With r2SCAN+D4, we obtain for Sb4Br3 [P-3] an electron DOS mass of 0.53 m_e, a minimum interband spacing to the next-higher band over near-edge electron states of 0.06 eV, a m*_e along the lightest axis of 0.46 m_e, a heaviest principal electron mass of 0.89 m_e, an energy of the next band above the CBM at the same k-point, relative to the CBM of 0.56 eV and a hole density-of-states effective mass of 1.90 m_e.
With G0W0@r2SCAN (with r2SCAN's spin-orbit coupling added), we obtain for Cs2TeSe4 [Cmcm] a calculated smallest direct gap from G0W0 with spin-orbit coupling of 2.03 eV and a calculated direct QP gap minus fundamental QP gap (G_0W_0, SOC included) of 0.05 eV.
With r2SCAN meta-GGA, we obtain for intermetallic Y3Ir [Pnma] a spin polarization of the current (negative for minority spin) of 0.0 %, a minimum plasma frequency over all directions of 1.63 eV, a free-carrier plasma frequency along the direction where it is highest of 1.87 eV, a product of bulk resistivity and electron mean free path of 32.8 10⁻¹⁶ Ω m², a ρ_0λ along the optimal transport axis of 30.2 10⁻¹⁶ Ω m² and a ρλ figure of merit along the least favorable axis of 34.3 10⁻¹⁶ Ω m².
With PBEsol, Reuss's bound at 300 K, we obtain for LaTcSi3 [I4mm] a B_R (300 K, PBEsol) of 109.1 GPa.
With r2SCAN+rVV10, we obtain for ThSi2-type BaGe2 an enthalpy of formation of -0.6 eV per atom.
With DD-r2SCANH with spin-orbit coupling, we obtain for BeRh2O4 [Fd-3m] a calculated band gap E_g of 2.9 eV.
With HSE06 hybrid DFT, we obtain for LiZrTe2 [R-3m] a maximum local moment m_max of 0.10 μB and a magnetization of 0.02 T.
With HSE06 hybrid DFT, we obtain for Ca4AsCl5 [P-3m1] a calculated band gap E_g of 3.1 eV.
With DFT (PBE), we obtain for the silver yttrium telluride AgYTe2 [P-421m] a net magnetization of 0.0 μB per atom.
With r2SCAN+rVV10, we obtain for the thallium copper hafnium sulfide TlCuHfS3 [Cmcm] an enthalpy of formation of -1.2 eV per atom.
Calculations on Na3TlF6 [R3] with HSE06, on the structure from r2SCAN, of the electrons alone yield a HSE06 refractive index of 1.417 and a birefringence Δn calculated with HSE06 of 0.008.
Calculations on intermetallic CuBe2Al [Fm-3m] with r2SCAN meta-GGA yield a net magnetization of 0.0 μB per atom.
With r2SCAN meta-GGA, we obtain for intermetallic LuIn2Al [P4/mmm] an enthalpy of formation of -0.4 eV per atom.
With r2SCAN meta-GGA, we obtain for Ti3ON [R3m] a net magnetization of 0.0 μB per atom.
In experiments on CrO3 (Ama2), the density is 2.8 g/cm³ and the cohesive energy is 1733.6 kJ/mol (298 K). Calculations on the chromium oxide CrO3 [Cmcm] with r2SCAN+rVV10 yield a ρ of 2.93 g/cm^3, a formation energy with respect to competing phases of 68 meV atom⁻¹ and a cohesive energy of 4.71 eV per atom.
Calculations on AcMgSnH [P3m1] with HSE06 hybrid DFT yield a calculated minimum direct energy gap of 0.98 eV.
With r2SCAN meta-GGA, we obtain for the lithium beryllium arsenide Li2BeAs [P4/nmm] a ρ of 2.44 g/cm^3, a formation energy with respect to competing phases of 381 meV atom⁻¹, a cohesive energy of 2.70 eV per atom and a N(E_F) of 0.19 per eV per atom.
With r2SCAN+rVV10, we obtain for VO4Cl [Cc] a ρ of 3.12 g/cm^3, a formation energy with respect to competing phases of 173 meV atom⁻¹ and a cohesive energy of 4.28 eV per atom.
Calculations on the molybdenum ruthenium germanide MoRuGe [Pnma] (without spin polarization) with r2SCAN meta-GGA yield a ρ of 10.15 g/cm^3, a cohesive energy of 5.34 eV per atom and a N(E_F) of 0.786 per eV per atom.
Calculations on ZrCs4Te3Se [R3c] with r2SCAN+rVV10 yield a cell volume per atom of 46 Å^3/atom.
With r2SCAN meta-GGA, we obtain for the strontium aluminum technetium oxide SrAlTcO6 [P312] a cell volume per atom of 13 Å^3/atom.
With r2SCAN+rVV10, we obtain for ordered RbMg0.5Cd0.5I3 [Fm-3m] an electron DOS mass of 0.19 m_e, a m*_e along the lightest axis of 0.20 m_e, a heaviest principal electron mass of 0.20 m_e, an energy of the next band above the CBM at the same k-point, relative to the CBM of 3.18 eV, a hole density-of-states effective mass of 4.62 m_e and a m_h* along the lightest direction of 1.12 m_e.
With r2SCAN meta-GGA, we obtain for ordered Rb0.25Na0.75MgF3 [Im-3] a ρ of 3.38 g/cm^3, a formation energy with respect to competing phases of 14 meV atom⁻¹ and a cohesive energy of 4.57 eV per atom.
Calculations on the potassium nickel fluoride K2NiF5 [P21/c] with r2SCAN+U yield a maximum local moment m_max of 0.91 μB, a magnetization of 0.00 T and an energy by which FM order is favored over the best competing order of -42 meV per magnetic atom.